First-principles data

Calculations on a germanium vacancy defect (VGe) in alpha-quartz GeO$_{2}$ (charge -3, spin 1/2, about C1 symmetry, nucleus: O with 2 Ge at 1.73 to 1.89 Å, part of the defect, 3.89 Å from the atom with the most spin) with r2SCAN on HSE06 geometries (remark: this charge is never the stable one; in a test radical the isotropic part was over 25% off the all-electron value) yield an isotropic hyperfine interaction with the oxygen-17 nucleus of 0.08 MHz and an anisotropic ¹⁷O hyperfine coupling constant b (A∥ = a + 2b) of -0.14 MHz.
With HISS, we obtain for interstitial Cl in amorphous In-Zn oxide (In:Zn = 5:1) (at a site where it rests at charge -1 as a chloride ion, with Cl bonded to In at 2.48 Å, Zn at 2.78 Å, In at 2.83 Å, Fermi level at the conduction band minimum, against ½Cl2) (remark: a learned potential made the glass; not checked against measurements; one site in one model) an energy of formation for charge state -1 of -1.98 eV.
With r2SCAN+rVV10, we obtain for rock-salt AlN doped with 33.3 at.% Dy (cation basis) (no applied stress, one SQS realization with cell contents Al$_{32}$Dy$_{16}$N$_{48}$) (remark: not checked against measurements) a unit-cell parameter a of 4.450 Å.
Calculations on the gas-phase reaction BeI2 → BeI + I with a collision-limit estimate on PBE0-D3(BJ) (remark: not checked against measurements) yield a log10 of the upper-bound first-order rate constant (s⁻¹) in the high-pressure limit at 200 °C of -25.3, a log10 of the upper-bound first-order rate constant (s⁻¹) in the high-pressure limit at 300 °C of -18.1 and a log10 of the upper-bound first-order rate constant (s⁻¹) in the high-pressure limit at 400 °C of -13.0.
With rev-vdW-DF2, we obtain for CH$_{3}$CC on Ru(10$\bar{1}$1) a shortest interfacial C–Ru bond, adsorbate C to surface Ru of 2.06 Å, a maximum C-C bond length within the adsorbate of 1.49 Å and a C–H bond length in the adsorbate of 1.10 Å.
With LAK + Landauer transport, we obtain for the asymmetric 45.0° grain boundary (4 -4 1)/(-1 -14 10) (Σ99) in CsCl-type NiAl (remark: the same calculation in r2SCAN missed its lab check on pure metals' clean boundaries; a form of nearly equal energy has another resistance) a resistance-area product of 0.815 fΩ m², a mean probability of electron backscattering into the (4 $\bar{4}$ 1) grain for incidence from that grain of 46.1 %, a mean probability of electron backscattering into the ($\bar{1}$ $\bar{1}$4 10) grain for incidence from that grain of 45.4 % and a Landauer conductance divided by cross-sectional area of 0.5612 ×10¹⁵ S/m².
Calculations on vacant O site near the junction of HfO$_{2}$ with the (001) surface of Si (0.3 Å into the amorphous HfO2 from interface 1, the upper (001) face of Si against HfO2, total charge 0, reaction: among the atoms of the O vacancy + H2, a step that breaks Si-H, Si-H and O-Hf and forms Si-H and Si-H) with HSE06 + transition-state theory with a kT/h prefactor (remark: one path at one site in one model; a more direct path may be much lower; not checked against measurements) yield a log10(k$_{f}$/s⁻¹) with zero-point energy correction at 125 °C of -0.9, a log10(k$_{f}$/s⁻¹) with zero-point energy correction at 400 °C of 5.0, a log10(k$_{rev}$/s⁻¹) with zero-point energy correction at 125 °C of 2.9 and a log10(k$_{rev}$/s⁻¹) with zero-point energy correction at 400 °C of 7.2.
Calculations on site-exchange disorder in Pd2 Si1 (space group P$\bar{6}$2m) (S$_{LRO}$ = 0.76, versus 1 for the ordered crystal and 0 for random site occupancy) with GGA-PBEsol (remark: the lattice partly rebuilt itself on relaxing; a cell changed shape, which a film might not allow; not fully relaxed) yield a g(E$_{F}$), electronic density of states per atom at the Fermi level of 0.28 states/(eV atom) and an energy per atom relative to the perfect crystal of 0.148 eV/atom.
Calculations on Zn at the Σ7 (321)/[$\bar{1}$11] symmetric tilt GB in bcc Mo (1 solute atom per 0.93 nm²) with r²SCAN (remark: not checked against measurements) yield a free-surface segregation energy, ΔE$_{seg}$^FS, relative to substitutional solute in bulk Mo, for the lowest-energy site on either fracture surface (negative = segregation favored) of -1.40 eV.
With PBEsol on r2SCAN geometries, we obtain for vacancy-assisted ruthenium migration in Al1 C1 V2 (space group P6$_{3}$/mmc) (occupying the Al lattice site, associated with a missing Al atom) (remark: the same calculation in r2SCAN missed its lab check; diffusion in real samples may be far faster) an equilibrium-vacancy diffusion activation energy with μ_Al set to bulk Al of 4.11 eV.
Calculations on the gas-phase dissociation MoMe(CO)2⁺ → MoMe(CO)⁺ + CO with ωB97M-V//ωB97X-D3(BJ) (remark: not checked against measurements) yield a dissociation energy (T = 0 K) of 1.28 eV.
Calculations on Cu_6 on α-cristobalite SiO$_{2}$(101) with 4.9 F/nm² (no chemical reaction with the support) with rev-vdW-DF2 (remark: the same calculation in r2SCAN+rVV10 missed its lab check) yield an energy of the heaped or upright form less the flat-lying form of 0.13 eV.
With PBE0-D3(BJ)//ωB97X-D3(BJ), we obtain for the gas-phase dissociative ionization e⁻ + Ru(O2CH) → Ru + O2CH⁺ (rearranged) + 2 e⁻ (remark: not checked against measurements; an atom's spin-orbit lowering may be too small) a thermochemical threshold E$_{th}$(0 K) of 11.21 eV.
Calculations on cleavage of the NbI–I bond in gas-phase NbI$_{2}$ with r2SCAN-D4//ωB97X-D3(BJ) (remark: not checked against measurements; includes a large, rough spin-orbit shift) yield a BDE at 0 K of 3.48 eV.
With LDA on r2SCAN+rVV10 geometries, we obtain for an unsupported (0001) slab of corundum-type α-Ga$_{2}$O$_{3}$ (space group R$\bar{3}$c) containing 6 cation layers (indexed in a 5.0 × 5.0 × 13.4 Å basis, double-sided H$_{2}$O adsorption, 1 per side per 22 Å² cell) (remark: not checked against measurements) an energy relative to the bulk β (C2/m) phase and free H2O at 0 K of 63.5 meV per cation and an energy of the crystal that it was cut from relative to the bulk β (C2/m) phase of -6.1 meV per cation.
Calculations on NiCp2 adsorbed on bare C54-TiSi2(001) (undissociated, 0.64 molecules/nm²) with r2SCAN+rVV10 (remark: partly dissociated, with a bond stretched by over 18%; the thin slab distorts; the surface is metastable, as it has a lower form; a bond of the surface opens) yield a net charge of the adsorbed species by Bader partitioning of -1.37 e, a ΔΦ$_{ads}$ of -0.05 eV and an adsorbate spin magnetic moment from Hirshfeld partitioning (absolute value) of 0.00 μB.
Calculations on a free-standing (001) film of 5 cation layers cut from rutile (P42/mnm) SnO2 (bare) with r2SCAN+rVV10 (remark: not checked against measurements) yield a ⟨M–O⟩ bond length of 2-coordinated surface O atoms of 2.05 Å and a mean Bader charge of 2-coordinate oxygen at the surface of -1.16 e.
With harmonic transition-state theory on rev-vdW-DF2, we obtain for the splitting of W(CH$_{2}$)(CH$_{3}$)$_{5}$* into W(CH$_{3}$)$_{5}$* and CH$_{2}$* on the tetragonal WSi$_{2}$(112) surface with silicon as the outermost layer (remark: this method missed its lab check on barriers; the surface itself rearranges; the barrier may be far too high, as the path may not begin at the reactant's lowest pose; no saddle, as the path falls straight to the products) a log10(k$_{1}$/s⁻¹), forward step, T = 200 °C of 7.5, a log10(k$_{1}$/s⁻¹), forward step, T = 300 °C of 8.1, a log10(k$_{1}$/s⁻¹), forward step, T = 400 °C of 8.4 and a log10 of the reverse rate constant in s⁻¹ at 300 °C, per site at unit coverages of 5.1.
With harmonic transition-state theory on optB88-vdW//rev-vdW-DF2, we obtain for *WOCl$_{4}$ → *WCl$_{4}$ + *O over W(110) (remark: the same calculation in rev-vdW-DF2 missed its lab check on barriers; it probably has a faster way to split) a log10(k$_{1}$/s⁻¹), forward step, T = 200 °C of 11.3, a log10(k$_{1}$/s⁻¹), forward step, T = 300 °C of 11.6, a log10(k$_{1}$/s⁻¹), forward step, T = 400 °C of 11.7, a log10 of the reverse rate constant in s⁻¹ at 300 °C, per site at unit coverages of 2.4 and a log10 of the reaction probability per incident gas molecule at 300 °C of 0.0.
Calculations on gaseous MoO2(NMe2)⁻ (singlet, anion of: (dimethylamido)dioxomolybdenum) with ωB97X-D3(BJ) yield a molybdenum–oxygen distance (centre to ligand) of 1.722 Å, a d(Mo–N) of 1.966 Å, an angle subtended at Mo by N and O of 120 deg and a θ_O-Mo-O of 121 deg.
Calculations on interstitial O near the a-HfO$_{2}$/a-InGaZn$_{4}$O$_{7}$ interface (1.2 Å inside a-HfO$_{2}$ from interface 1, coordinated by 2 O (q = +2) or by 2 Hf and 1 Zn (q = -2)) with HSE06 (remark: one site in one model; a metastable level; the glass itself may hold the carrier; the defect moves or rebonds away from this site; this method missed its lab check) yield a Fermi level above the amorphous HfO$_{2}$ VBM at which charge states 0 and -1 have equal formation energy of 1.93 eV and an E$_{CBM}$(a-HfO$_{2}$) − ε(0/-1) of 3.62 eV.
With rev-vdW-DF2//r2SCAN+rVV10, we obtain for GaEt3 adsorbed on Si(100)-(2×1), with one F on each dimer atom (undissociated, 0.85 molecules/nm²) (remark: not checked against measurements; at best metastable, as a reacted form is lower in r2SCAN+rVV10) an adsorbate binding energy E$_{b}$ (more negative = stronger binding) of -0.49 eV.
Calculations on Hf$_{0.5}$Zr$_{0.5}$O$_{2}$:Lu (6.25 cat%) in the monoclinic P21/c phase with compensating V_O on 1.56% of sites (0% biaxial strain relative to the polar phase's (001) plane, lowest-energy orientation for this phase, one Hf$_{15}$Zr$_{15}$Lu$_{2}$O$_{63}$ SQS cell) with r²SCAN (remark: not checked against measurements) yield a pseudocubic short-axis length of 5.062 Å, a length of the middle pseudocubic axis of 5.272 Å and a longest pseudocubic lattice parameter of 5.310 Å.
Calculations on the band of the rock of NH2 bonded to Si (one mode per cell) at the reacting site before the step N-MoCl4* + NH3 → N-MoCl3(NH2)* + HCl (earlier: MoCl5 binds at N-H and loses Cl as HCl; one surface proton had also moved) on β-Si$_{3}$N$_{4}$(0001) with NH$_{2}$ and NH coverages of 6.0 and 6.0 nm⁻² (1.5 nm² surface cell) with rev-vdW-DF2 (remark: such values missed their lab check in r2SCAN+rVV10; less sure, as it couples to atoms that were held) yield a vibrational frequency in the harmonic approximation of 854 cm⁻¹.